[rev-vdW-DF2] the reaction Si2H6* → SiH3SiH2* + H* on Ru(10-15) precovered with 8.9 O per nm², 1.35 nm² cell (remark: this method missed its lab check on clean surfaces' barriers; it may split as it lands; the search may have missed a lower arrangement of the layer; the barrier may be too low, as DFT didn't follow the whole path): activation barrier relative to the adsorbed reactant = 0.06 eV
[rev-vdW-DF2] elementary step CH3CH2I* → CH2CH2I* + H* on I-covered Rh(111) with 5.0 preadsorbed I atoms per nm², lateral cell area: 1.01 nm² (remark: this method missed its lab check on clean surfaces' barriers): activation barrier relative to the adsorbed reactant = 1.10 eV, apparent activation energy relative to the gas-phase reactant = 0.54 eV, ETS(covered) − ETS(clean), both relative to the gas phase = 1.69 eV
[optB88-vdW//rev-vdW-DF2] reaction Ir(cyclo[CCH2CH2CHCHCH2CH2CH])(MeCp)* → Ir(MeCp)* + cyclo[CCH2CH2CHCHCH2CH2CH]* on Ir(111) precovered with 3.7 N per nm², lateral cell area: 1.61 nm² (remark: the same calculation in rev-vdW-DF2 missed its lab check on clean surfaces' barriers; an adsorbate's ring lies on the surface, and has nearly left its metal; DFT didn't follow the whole path): activation barrier relative to the adsorbed reactant = 1.86 eV